Sn2NiCu5 in I4/mmm by MS2 (remark: doubtful: it includes the strain energy of another functional's geometry) -> mixing enthalpy with respect to Pm-3m Ni3Sn and Pm-3m Cu3Sn -3.031 meV per atom